First-principles data

When the etch step (*O)3Si(OH) + HF(g) + H2O(g) → (*O)2SiF(OH) + *OH + H2O(g) (HF breaking the Si-O back bond, with H2O as the proton's relay) on α-quartz SiO<sub>2</sub>(10-10) with 7.6 vicinal silanols per nm² (1.31 nm² slab model) is calculated with RPBE//r²SCAN+rVV10 (remark: not checked against measurements; a better way to the gas may need less), the desorption energy of the gaseous product is 0.03 eV.